## HCl* + O* → OH* + Cl* on tetragonal WSi$_2$ (112), Si-terminated surface
r2SCAN+rVV10//rev-vdW-DF2 results
remark: not checked against measurements; the surface itself rearranges
energy change of the surface reaction, each species adsorbed on its own: -1.84 eV

## AlN(0001) with 75% of the surface Al atoms bearing NH$_2$ and 25% bearing NH$_3$, reaction Ru(acac)2(CO)2 → Ru(acac)2(CO)* + CO (Ru(acac)2(CO)2 = bis(acetylacetonato)dicarbonylruthenium), 1.00 nm² cell
ωB97M-V//r2SCAN+rVV10 results
remark: not checked against measurements; the polar slab has an unscreened field
ΔE$_r$ for forming the adsorbed products from the non-interacting reactants: -0.47 eV
ΔE$_{rxn}$ (separated reactants → separated products): -0.22 eV
desorption energy E$_{des}$ of the gas-phase product: 0.25 eV

## the reaction Al(CH3)* + H* → Al* + CH4* on W(110)
r2SCAN+rVV10//rev-vdW-DF2 results
remark: this method puts whole depositions too far uphill
energy change of the surface reaction, each species adsorbed on its own: 0.98 eV

## ring opening of adsorbed cyclo[CCCCHCH] to CCHCHCC* on Ru(10$\bar{1}$5)
rev-vdW-DF2 results
remark: not checked against measurements
energy change of the surface reaction, each species adsorbed on its own: -1.17 eV

## clean TiN(100), reaction RuO4 → RuO3* + O* at a full inhibitor layer of pyridine (bound by pyridine → C5H4N* + ½ H2; 4.5 per nm²), 1.78 nm² cell
rev-vdW-DF2//r2SCAN+rVV10 results
remark: not checked against measurements; its electronic state is in doubt; other bonds change too
ΔE$_r$ for forming the adsorbed products from the non-interacting reactants: -5.06 eV

## the reaction Si2H6* → SiH3SiH2* + H* on Si-terminated C54-TiSi2(111) precovered with 8.8 Si per nm², 1.36 nm² cell
optB88-vdW//rev-vdW-DF2 results
remark: not checked against measurements
energy change of the surface reaction, each species adsorbed on its own: -0.55 eV

## the reaction CH3N* → CH3* + N* on Ni/Si-terminated NiSi(111)
r2SCAN+rVV10//rev-vdW-DF2 results
remark: not checked against measurements
energy change of the surface reaction, each species adsorbed on its own: -0.57 eV

## otherwise H-covered Si(001)-2×1, with one Sb atom as the first atom's partner in its dimer, reaction Cl* + H* → HCl(g) (recombinative desorption) at neighbouring atoms of two dimers in one row (Si-Cl and Si-H), no H on Sb, 2.36 nm² cell
rev-vdW-DF2//r2SCAN+rVV10 results
remark: not checked against measurements
overall reaction energy, products separated: 3.12 eV